DFT results

1. BAs [F-43m], in shear on (111) along [-1-12], other stresses relaxed: r2SCAN strain normal to the shear plane at 21% shear strain 2.4 %, strain normal to the shear plane at 24.5% shear strain 3.3 %, strain normal to the shear plane at 25.8% shear strain 3.7 %, strain normal to the shear plane at 28% shear strain 4.4 %, strain normal to the shear plane at 31.5% shear strain 6.0 %
2. amorphous indium gallium zinc oxide with an atomic ratio of In:Ga:Zn = 1:3:6, Zn atom (neighbours O at 1.95, 1.99, 2.09, 2.13 and 2.43 Å; nearest metal Zn at 2.95 Å; 2.4 Å from the defect) at interstitial H (charge 0; as H on metal; nearest metals Zn at 1.8 Å, Zn at 2.4 Å, Ga at 2.7 Å, Ga at 2.8 Å and In at 3.3 Å): r2SCAN (remark: a learned potential made the glass; the structure isn't a minimum in HSE06; the isotropic part lacks core polarization; this form is never the stable one in HSE06) isotropic ⁶⁷Zn hyperfine coupling constant -12.9 MHz, ⁶⁷Zn hyperfine principal value (smallest in magnitude) -11.7 MHz, ⁶⁷Zn hyperfine principal value (intermediate in magnitude) -13.0 MHz, principal value of A(⁶⁷Zn) with the largest magnitude -13.9 MHz
3. reaction of adsorbed IrCl₃ with adsorbed H to give adsorbed IrCl₂ and HCl on silicon-terminated IrSi(011) (lattice constants b < a < c): rev-vdW-DF2 (remark: a lower path, on which other bonds change too, may exist) length of the breaking Ir-Cl bond in the transition state 3.68 angstrom, d(Cl–H) at the transition state for the incipient bond 1.49 angstrom, transition-state imaginary-mode wavenumber with immobile slab atoms, sign dropped 335 cm⁻¹, q_ads(TS), net Bader charge -1.25 e, zero-point energy correction to the forward activation energy -0.10 eV
4. surface reaction SiBr₃CH₃_ads → SiBr₂CH₃_ads + Br_ads on single-crystal W(110): harmonic transition-state theory on optB88-vdW//rev-vdW-DF2 (remark: the same calculation in rev-vdW-DF2 missed its lab check on barriers) log10 of the forward rate constant in s⁻¹ at 200 °C 12.3, log10 of the forward rate constant in s⁻¹ at 300 °C 12.4, log10 of the forward rate constant in s⁻¹ at 400 °C 12.5, log10 of the backward rate constant in site⁻¹ s⁻¹ at 300 °C and unit coverages -9.9, log₁₀ of the surface reaction probability per collision from the gas phase at 300 °C 0.0
5. amorphous HfO₂ with 6.7 OH/nm², reaction HfCl4 → HfCl3* + Cl* at a full inhibitor layer of ethanethiol (bound by EtSH + OH* → C2H5S* + H2O; 3.3 per nm²), simulation cell cross-section 1.19 nm²: r²SCAN+rVV10 (remark: not checked against measurements; one patch of a glass that a learned potential made) ΔE_rxn (separated reactants → adsorbed products) -1.30 eV
6. clean NiSi(010) surface (indexed in Pnma with b as the shortest axis), surface Ni atom (bonded to H and 5 Si, and to Al of the adsorbate; 0.2 Å above the adsorbate-free surface's top heavy atom) beside intact adsorbed AlH3(NMe3), areal coverage of 0.89 per square nanometer: r²SCAN ΔSCF on r²SCAN+rVV10 geometries (remark: its lab check passed, but had no case like this; the thin slab distorts; the surface is metastable, as it has a lower form; its calibration, in a metal, may not carry over; at best metastable, as a reacted form is lower) Ni 2p3/2 core-level binding energy (CLBE, Fermi-level reference, aligned to one measured peak) 853.19 eV
7. bare Ru(0001), surface Ru atom (bonded to 9 Ru, and to O and Al of the adsorbate; level with the adsorbate-free surface's top heavy atom) beside intact adsorbed AlMe2(OiPr), coverage 0.99 per nm²: r²SCAN on r²SCAN+rVV10 geometries (remark: at best metastable, as a reacted form is lower) ground-state partial charge on Ru from Bader analysis 0.03 e, final-state Bader charge of Ru, including the core-hole charge -0.24 e
8. reaction of [MoO₃(C₂O₄)(H₂O)]²⁻ with C₂H₂O₄ in water to give [MoO₂(C₂O₄)₂]²⁻ plus 2 H₂O, ligand, in any protonation state: oxalate: r²SCAN-D4/SMD//B3LYP-D4 with 12 explicit outer waters (remark: not checked against measurements, and ωB97M-V/SMD's mean absolute error on binding constants is 1.8 log units) logarithm of the equilibrium constant (log_10 K) at 25 °C 0.6
9. C₂H₅ on Al-terminated RuAl(100) with 9.3 preadsorbed Al atoms per nm², cell cross-section 1.07 nm^2: r²SCAN+rVV10//rev-vdW-DF2 (remark: the same calculation in rev-vdW-DF2 missed its lab check on clean surfaces) E_f (vs. CH₄(g), H₂(g)) 0.88 eV, change in E_ads with respect to the pristine surface (positive = less strongly bound) -0.08 eV
10. rupture of the silicon–oxygen bond of the low-k organosilicate model compound Si(CH₃)(OH)₂-OSiH₃ by the NH₂O⁻ anion in an aqueous medium, 1 M etchant, 3 more waters treated explicitly, associative channel: ωB97M-V/C-PCM//B3LYP-D4 (remark: this method missed its lab check) activation free energy at 25 °C (largest rise from the reactants or any earlier minimum) 58.0 kJ/mol, log10(k_Eyring/s⁻¹) per bond at 25 °C with 1 mol/L etchant 2.6
11. amorphous SiO2 with 4.1 OH per nm², reaction MoF6 → MoF5* + F* at a full inhibitor layer of bis(dimethylamino)dimethylsilane (bound by SiMe2(NMe2)2 + H* → SiC4H12N* + C2H7N; 2.1 per nm²), 1.45 nm² cell, gas at 10 Pa: transition-state theory on optB88-vdW//r²SCAN+rVV10 (remark: not checked against measurements; one patch of a glass that a learned potential made; the slab has a lower form; with estimated vibrations) log10 of the rate constant from the adsorbed state in s⁻¹ at 400 °C -3.0
12. loss of one H atom from adsorbed SiHCl to the surface, forming SiCl* and H*, on Si-terminated NiSi₂(111): rev-vdW-DF2 (remark: this method missed its lab check) forward barrier E_a,fwd, referenced to the adsorbed reactant 0.39 eV
13. gas-phase dissociation 1-C4F8 → CF3CF2CFCF + F, parent molecule: octafluoro-1-butene: r²SCAN-D4//ωB97X-D3(BJ) (remark: not checked against measurements) ΔE_diss(0 K) 5.30 eV
14. zinc-blende InP [F4̄3m, No. 216], defect pair of a Sn atom occupying an In lattice site and the In vacancy, in the lowest-energy configuration along its migration path: HSE06 (remark: the same calculation in r2SCAN missed its lab check) algebraically smallest eigenvalue of P_ij, the elastic dipole tensor, in the -2 charge state with E_F at the valence-band edge (positive if the crystal expands) -9.5 eV, elastic dipole P_mid (intermediate eigenvalue, positive for outward expansion of the crystal), charge -2, E_F = VBM -9.4 eV, most positive principal value of the elastic dipole tensor for charge state -2, Fermi level pinned at the VBM (positive for an expansive defect) -8.6 eV
15. bare Cu(111) surface, H2O adsorbed on a full inhibitor layer of aniline (bound by aniline → C6H6N* + ½ H2; 5.4 per nm²), simulation cell cross-section 1.48 nm²: rev-vdW-DF2//r²SCAN+rVV10 (remark: r2SCAN+rVV10 missed its lab check on layers' densities and losses; the reference surface relaxed to a lower form) molecular E_ads, negative for exothermic adsorption 0.00 eV
16. 4H-SiC [P63mc], F on C's site next to a vacancy of Si, 4H polytype, charge +1, spin 1, on the hexagonal site of Si and the quasi-cubic site of C, about Cs symmetry, nucleus: F with 2 Si at 1.88 Å, part of the defect, 3.27 Å from the atom with the most spin: HSE06 (remark: rough, as it's sensitive to the k-mesh; in a test radical the isotropic part was over 25% off the all-electron value) ¹⁹F isotropic hfc constant -18.5 MHz, anisotropic ¹⁹F hyperfine constant b (A∥ = a + 2b) -0.99 MHz
17. amorphous indium gallium zinc oxide with an atomic ratio of In:Ga:Zn = 1:1:2, Zn atom (neighbours O at 1.98, 1.98 and 2.02 Å; H at 1.61 Å; nearest metal Zn at 2.94 Å; 1.61 Å from the defect) at an O vacancy holding one H (charge -1; as H on metal; the missing O was bonded to 1 In, 1 Ga and 2 Zn; nearest metals Zn at 2.1 Å, In at 2.3 Å, Zn at 2.3 Å, Ga at 2.5 Å and Ga at 3.4 Å): r²SCAN ΔSCF (remark: not checked against measurements; a learned potential made the glass; metals trap two of the electrons, and in HSE06 such forms are almost never as stable as charge +1; includes a lasting rearrangement of the glass; without the cell's charged background, about 0.2 eV higher per unit of positive charge) ΔBE(Zn 2p) relative to the Zn mean in the defect-free film 0.44 eV
18. bare Mo(110) surface, reaction nPrCOOH → C4H7O* + O* + H* (in which further bonds part too; nPrCOOH = butanoic acid), simulation cell cross-section 1.12 nm²: optB88-vdW//r²SCAN+rVV10 (remark: r2SCAN+rVV10 missed its lab check on barriers) activation energy from the adsorbed state 0.52 eV, apparent barrier (transition state vs. separated reactants) -1.32 eV
19. gas-phase reaction RhH(PF3)4 → RhH(PF3)3 + PF3: a collision-limit estimate on ωB97M-V//PBE0-D3(BJ) (remark: not checked against measurements) upper bound on log10(k∞/s⁻¹) at 200 °C 6.9, upper bound on log10(k∞/s⁻¹) at 300 °C 9.3, upper bound on log10(k∞/s⁻¹) at 400 °C 11.0
20. α-AlF₃(011̄2) (CN = 5 site), ligand transfer F* + GeCl4 → Cl* + GeFCl3, which hands Cl to a top Al atom (originally bonded to 5 F), 1.92 nm^2 surface supercell: r²SCAN+rVV10 (remark: this method missed its lab check on barriers; a lower path may exist) activation barrier relative to the adsorbed state 0.47 eV, energy of the transition state relative to the isolated reactants -0.26 eV, backward barrier from the adsorbed product state 0.11 eV
21. amorphous InGaZnO₄ with a low mass density of 4.75 g cm⁻³, O atom (neighbours In at 2.13 Å (which has 4 O), In at 2.13 Å (5 O), Zn at 2.17 Å (4 O), In at 2.27 Å (5 O); 2.28 Å from the defect) at an O vacancy (charge +2; the missing O was bonded to 3 In and 1 Ga; nearest metals In at 2.4 Å, In at 2.6 Å, Ga at 2.7 Å, In at 3.0 Å and Zn at 3.6 Å): r²SCAN ΔSCF (remark: not checked against measurements; a learned potential made the glass; the structure isn't a minimum in HSE06; includes a lasting rearrangement of the glass; without the cell's charged background, about 0.2 eV higher per unit of positive charge) ΔBE(O 1s) relative to the O mean in the defect-free film 0.27 eV
22. the gas-phase dissociative ionization e⁻ + WOCl4(PMe3) → WOCl4⁺ + PMe3 + 2 e⁻: ωB97M-V//ωB97X-D3(BJ) (remark: not checked against measurements) thermochemical reaction threshold ΔE(0 K) 11.45 eV
23. the reaction HBr* → Br* + H* on Si-terminated C54-TiSi2(111) precovered with 8.8 Br per nm², 1.36 nm² cell: r²SCAN+rVV10//rev-vdW-DF2 (remark: the same calculation in rev-vdW-DF2 missed its lab check on clean surfaces' barriers; the surface itself rearranges; the layer has a lower arrangement that the search missed; the layer rearranges into a higher form than its reference, and a lower one may exist; the search may have missed a lower arrangement of the layer; may include a further rebuilding of the surface; the layer is metastable) E_a of the reverse step, with the products adsorbed apart as the reference 2.22 eV
24. rutile TiO₂ with 2 Ti replaced by Al and 1 oxygen vacancy in a supercell of 8 formula units, lowest-energy configuration found, (110) film strained 50% of the way to the MoO₂ lattice, space group Cm, ideal rutile axes with a ≤ b: PBEsol on r²SCAN+rVV10 geometries (remark: not checked against measurements) avg. O Born effective charge (BEC, aa component) -2.51 e, mean Born charge of oxygen in the b direction -2.51 e, site-averaged BEC of O along c -3.08 e
25. formation of cyclo[CCCH₂CHCCHCHCH₂]* and H* from cyclo[CCCH₂CH₂CCHCHCH₂]* on the Rh(211) facet: harmonic transition-state theory on rev-vdW-DF2 (remark: this method missed its lab check on barriers) log10 of the forward rate constant in s⁻¹ at 200 °C 7.7, log10 of the forward rate constant in s⁻¹ at 300 °C 8.7, log10 of the forward rate constant in s⁻¹ at 400 °C 9.3, log10 of the backward rate constant in site⁻¹ s⁻¹ at 300 °C and unit coverages 6.2
26. nitrogen vacancy near the Si₃N₄/Si(111) interface, 3-coordinated site (all Si) in amorphous Si₃N₄, 3.6 Å away from interface 2: HISS (remark: one site in one model; a metastable level in HSE06; the glass itself may hold the carrier; the carrier is trapped on other atoms nearby; not converged with the cell's size; the same calculation in HSE06 missed its lab check) (+3/+2) charge transition level above the Si VBM 0.10 eV, (0/-1) charge transition level above the Si VBM 1.26 eV
27. polar dissociation of an isolated ZrCl(OH)₂ molecule to Zr(OH)₂⁺ and Cl⁻ by electron impact: CCSD(T)//ωB97X-D3(BJ) (remark: not checked against measurements) thermochemical reaction threshold ΔE(0 K) 8.11 eV
28. cluster of 5 Al atoms on Pt(111), energetically best mounded or standing shape: r²SCAN+rVV10 (remark: the program warned about an electronic state) minimum intra-cluster Al-Al bond length 2.60 angstrom, shortest interatomic distance to Pt in the surface 2.38 angstrom, net atomic charge summed over the cluster, Bader method 5.43 e, net Hirshfeld spin moment of the cluster 0.4 Bohr magnetons, cluster–support adhesion energy, E_adh (gas-phase cluster fixed in the adsorbed geometry as reference, positive for binding) 16.11 eV
29. the second transition state in the aqueous cleavage of the Ti-O bond of Ti(OH)3-OTi(OH)3 (a cluster model of TiO2) by NH3, 3 further explicit waters, etchant at 1 mol/L, a path on which the metal first binds the new group; at this point: H transfer: ωB97M-V/SMD//B3LYP-D4 Ti-O Wiberg bond order (bond to the leaving group) 0.70, IAO atomic charge at the Ti centre 1.52 e, partial charge on the leaving oxygen from intrinsic atomic orbital analysis -0.81 e
30. AlH3Cl adsorbed on Al-terminated θ-CuAl2(001): RPBE//rev-vdW-DF2 (remark: the same calculation in rev-vdW-DF2 missed its lab check) ΔE_f (vs. Al(s), HCl(g), H₂(g)) -1.68 eV
31. MoSi2 [I4/mmm], Zn migration by the interstitial mechanism: r2SCAN local magnetic moment on Zn in the transition state 0.0 Bohr magnetons, transition-state relaxation volume 24.3 Å^3, shortest Zn-Si interatomic distance at the saddle point 2.12 angstrom, shortest Zn-Mo interatomic distance at the saddle point 2.40 angstrom
32. Ruddlesden-Popper Sr3Ti2O7, stress-free, space group I4/mmm: r²SCAN+rVV10 (remark: not checked against measurements) Ti effective coordination number 6, maximum displacement d_max of Ti from its ideal site 0.04 angstrom, maximum displacement d_max of O from its ideal site 0.05 angstrom